Calculated properties

1. cryolite-type Na3VF6, neutral fluorine vacancy defect (Va_F), 4e site (0.26, 0.72, 0.43), under F-rich conditions: r²SCAN+U formation enthalpy 5.76 eV
2. CdAl4As4S (R3m), neutral As vacancy, site 3a at 0 0 0.95, As-rich: r2SCAN meta-GGA (remark: ends as Cd on As's site beside a vacancy of Cd) formation enthalpy 3.95 eV
3. HfTiO4 (I41/a), neutral titanium vacancy defect (v_Ti), Ti-rich: r2SCAN meta-GGA formation enthalpy 13.74 eV
4. FeRh4CuIn2 (P4/mmm), neutral indium vacancy defect (v_In), 1c position, (x, y, z) = (0.5, 0.5, 0), indium-rich environment: r2SCAN meta-GGA (remark: ends as Rh on In's site beside a vacancy of Rh) formation enthalpy 2.99 eV
5. Hf5Al3N (P63/mcm), neutral N vacancy, N-rich: r2SCAN meta-GGA formation enthalpy 3.59 eV
6. MnBO3 (C2/c), neutral B vacancy, B-rich: r²SCAN+U formation enthalpy 8.71 eV
7. C18H18ClFeN (P-1), neutral chlorine vacancy defect (v_Cl), Cl-rich: r²SCAN+rVV10 formation enthalpy 3.13 eV
8. NaMgH3 (Pnma), neutral H vacancy, site 4c at -0.02 0.25 0.08, H-rich: r2SCAN meta-GGA formation enthalpy 1.39 eV
9. A15 V3Pt, neutral vanadium vacancy defect (Va_V), V-rich: r2SCAN meta-GGA formation enthalpy 2.63 eV
10. CdAl4Sb4S (R3m), neutral Al vacancy, site 3a at 0 0 0.79, Al-rich: r²SCAN+rVV10 formation enthalpy 3.11 eV
11. Bi5Ir2O12 (C2/m), neutral oxygen vacancy defect (v_O), Wyckoff 8j, x = 0.15, y = 0.25, z = 0.08, oxygen-rich growth: r2SCAN meta-GGA formation enthalpy 1.47 eV
12. WCo7 (P-6m2), neutral cobalt vacancy defect (v_Co), 3k site at (0.83, 0.17, 0.5), Co-rich conditions: r2SCAN meta-GGA formation enthalpy 1.80 eV
13. MgCo6P4 (P-6m2), neutral cobalt vacancy defect (v_Co), Wyckoff 3j, x = 0.54, y = 0.46, z = 0, cobalt-rich growth: r2SCAN meta-GGA formation enthalpy 1.07 eV
14. SrY2Si3O10 (P-1), neutral oxygen vacancy defect (v_O), Wyckoff position 2i (0.24, 0.89, 0.49), O-rich limit: r2SCAN meta-GGA formation enthalpy 5.80 eV
15. Y6WO12 (R-3), neutral oxygen vacancy defect (v_O), at (0.04, 0.18, 0.89), Wyckoff 18f, μ_O at the O-rich limit: r2SCAN meta-GGA formation enthalpy 6.12 eV
16. AgScP2S6 (P-31c), neutral phosphorus vacancy defect (v_P), P-rich: r²SCAN+rVV10 formation enthalpy 3.20 eV